rhombohedral CdHgS2 in R3m (under uniaxial strain of +1% in the [11-20] direction) was studied in Stillinger-Weber (force field), where its E(ε) − E(0) equals 0.680 meV per atom and its uniaxial stress (+ tensile, − compressive) equals 0.865 GPa. Within GFN1-xTB (tight binding), trigonal Sn6S in P-31c ((0001)-plane biaxial strain: +0.5%) is found to have an E(ε) − E(0) of 0.945 meV per atom and an average in-plane stress (tensile positive) of 1.300 GPa. HgZnSe2 in P3m1 (-1% uniaxial strain along [0001]) was studied in DFT (PBEsol), where its E(ε) − E(0) equals 0.706 meV per atom and its uniaxial stress (+ tensile, − compressive) equals -0.818 GPa. Within PET-OMat-S (machine-learned potential), MgMnF4 in Cmmm (+2% uniaxial strain along [010]) is found to have an E(ε) − E(0) of 2.179 meV per atom and a uniaxial stress (+ tensile, − compressive) of 2.745 GPa. rhombohedral Sc3Al2N5 in R-3m ((0001)-plane biaxial strain: -3%) was studied in DFT (PBEsol), where its E(ε) − E(0) equals 33.24 meV per atom and its average in-plane stress (tensile positive) equals -18.44 GPa. trigonal WMoS3Se in P3m1 (under uniaxial strain of +1.5% in the [1-100] direction) was studied in PET-OMat-S+D3(BJ) (machine-learned potential), where its E(ε) − E(0) equals 2.366 meV per atom and its uniaxial stress (+ tensile, − compressive) equals 2.824 GPa. Within MACE-MPA-0 (machine-learned potential), rhombohedral Zn2SnSiO6 in R3 ((0001)-plane biaxial strain: +1.2%) is found to have an E(ε) − E(0) of 3.532 meV per atom and an average in-plane stress (tensile positive) of 4.370 GPa. Within DFT (PBEsol), Ga3AlP4 in Pmm2 (+2.25% shear strain between [100] and [010]) is found to have an E(ε) − E(0) of 1.137 meV per atom and a shear component of the stress tensor of 0.802 GPa. tetragonal Hf2ZrNbO8 in P-4m2 (under uniaxial strain of +1.5% in the [110] direction) was studied in DFT (PBE), where its E(ε) − E(0) equals 2.860 meV per atom and its uniaxial stress (+ tensile, − compressive) equals 5.683 GPa. Within DFT (PBEsol), monoclinic Cd4SSeTe2 in Pm ((001)-plane biaxial strain: +1.5%) is found to have an E(ε) − E(0) of 2.606 meV per atom and an average in-plane stress (tensile positive) of 0.899 GPa. orthorhombic Ta2O5 in Cmmm (under uniaxial strain of -2% in the [010] direction) was studied in CHGNet 0.3.0 (machine-learned potential), where its E(ε) − E(0) equals 4.089 meV per atom and its uniaxial stress (+ tensile, − compressive) equals -4.746 GPa. CsKTeCl6 in F-43m (+2% uniaxial strain along [110], other dimensions held) was studied in PET-MAD-S 1.6 (machine-learned potential), where its E(ε) − E(0) equals 0.775 meV per atom and its uniaxial stress (+ tensile, − compressive) equals 0.392 GPa. cubic Cu7Ni in Fm-3m ((001)-plane biaxial strain: -2.4%) was studied in GFN1-xTB (tight binding), where its E(ε) − E(0) equals 2.927 meV per atom and its average in-plane stress (tensile positive) equals -1.725 GPa. cubic RbMnF3 ((001)-plane biaxial strain: +2%) was studied in CHGNet 0.3.0 (machine-learned potential), where its E(ε) − E(0) equals 4.142 meV per atom and its average in-plane stress (tensile positive) equals 1.883 GPa. alpha-CuInSe2 (uniaxially strained by +4.5% along [110], zero transverse strain) was studied in DFT (PBE), where its E(ε) − E(0) equals 12.62 meV per atom and its uniaxial stress (+ tensile, − compressive) equals 3.605 GPa. rhombohedral Ga3AlO6 in R3 ((0001)-plane biaxial strain: -3%) was studied in GFN1-xTB (tight binding), where its E(ε) − E(0) equals 18.53 meV per atom and its average in-plane stress (tensile positive) equals -10.00 GPa. Within PET-MAD-S 1.6 (machine-learned potential), trigonal WMoN2 in P3m1 ((0001)-plane biaxial strain: -3%) is found to have an E(ε) − E(0) of 12.64 meV per atom and an average in-plane stress (tensile positive) of -6.212 GPa. orthorhombic NiAg2Al5 in Pmm2 ((001)-plane biaxial strain: +2.4%) was studied in EAM (force field) (remark: doubtful: it relaxed to a cell whose proportions differ from the given one's by over 8%), where its E(ε) − E(0) equals 8.747 meV per atom and its average in-plane stress (tensile positive) equals 3.457 GPa. Within rigid-ion Morse (force field), tetragonal SrTiO3 in I4/mcm (-3% biaxial strain in the (001) plane) (remark: doubtful) is found to have an E(ε) − E(0) of 19.26 meV per atom and an average in-plane stress (tensile positive) of -8.966 GPa. Within DFT (PBE), a two-dimensional crystal of MoS2 (-1% uniaxial strain along the shortest lattice vector) is found to have an E(ε) − E(0) of 1.179 meV per atom and a σ_2D (uniaxial, tensile positive) of -1.295 N/m. Within MACE-MPA-0 (machine-learned potential), monoclinic In5GaAs6 in Cm ((001)-plane biaxial strain: +3.6%) is found to have an E(ε) − E(0) of 22.91 meV per atom and an average in-plane stress (tensile positive) of 3.387 GPa. monoclinic In5GaAsP2Sb3 in Pm (shear strain of +3.6% between the [010] and [001] directions) was studied in PBEsol+D3(BJ), where its E(ε) − E(0) equals 2.472 meV per atom and its shear component of the stress tensor equals 0.772 GPa. Within DFT (PBE), monoclinic SrAl6HfO12 in C2 ((001)-plane biaxial strain: +1.5%) is found to have an E(ε) − E(0) of 1.499 meV per atom and an average in-plane stress (tensile positive) of 1.544 GPa. Within DFT (PBE), orthorhombic AuTe2I in Pmma (uniaxially strained by +1.5% along [001], zero transverse strain) is found to have an E(ε) − E(0) of 1.025 meV per atom and a uniaxial stress (+ tensile, − compressive) of 0.671 GPa. tetragonal SnSiGe2 in P-4m2 (under uniaxial strain of -3% in the [100] direction) was studied in rSCAN, where its E(ε) − E(0) equals 8.976 meV per atom and its uniaxial stress (+ tensile, − compressive) equals -3.940 GPa. tetragonal Fe2Co3Ga in P4/mmm ((100)-plane biaxial strain: -3%) was studied in PET-OMat-S (machine-learned potential), where its E(ε) − E(0) equals 11.71 meV per atom and its average in-plane stress (tensile positive) equals -5.050 GPa. Within MACE-MPA-0 (machine-learned potential), orthorhombic MgCd2HgSe4 in Pmm2 (under uniaxial strain of +1.5% in the [010] direction) is found to have an E(ε) − E(0) of 0.805 meV per atom and a uniaxial stress (+ tensile, − compressive) of 0.578 GPa. Cd4Hg2SSe5 in P3m1 (+1% uniaxial strain along [0001]) was studied in r2SCAN meta-GGA, where its E(ε) − E(0) equals 0.483 meV per atom and its uniaxial stress (+ tensile, − compressive) equals 0.602 GPa. Within DFT (PBE), SnF2 in P41212 (+1% biaxial strain in the (110) plane) is found to have an E(ε) − E(0) of 0.273 meV per atom and an average in-plane stress (tensile positive) of 0.211 GPa. Within DFT (PBEsol), zinc-blende HgSe in F-43m (+2.4% biaxial strain parallel to (001), zero out-of-plane strain) is found to have an E(ε) − E(0) of 10.38 meV per atom and an average in-plane stress (tensile positive) of 2.300 GPa. Within PET-OMAD-S (machine-learned potential), orthorhombic La2Al3In in Pmm2 ((001)-plane biaxial strain: +1%) is found to have an E(ε) − E(0) of 1.422 meV per atom and an average in-plane stress (tensile positive) of 0.905 GPa. Within MACE-MPA-0 (machine-learned potential), wurtzite BeO in P6_3mc ((0001)-plane biaxial strain: +0.5%) is found to have an E(ε) − E(0) of 0.516 meV per atom and an average in-plane stress (tensile positive) of 2.303 GPa.